VPt5Ag2 in I4/mmm was studied in DFT (PBEsol), where its C33 equals 282.0 GPa, its C44 equals 81.72 GPa, its ν_H equals 0.339, its longitudinal acoustic velocity (polycrystalline average) equals 4.379 km s⁻¹, its aggregate shear-wave velocity V_S equals 2.160 km s⁻¹ and its θ_D^el equals 292.2 K.
Within DFT (r2SCAN), Ruddlesden-Popper barium orthostannate in I4/mmm (uniaxial strain ∥ [110]: +2%, transverse dimensions constant) is found to have a calculated bandgap energy of 3.27 eV.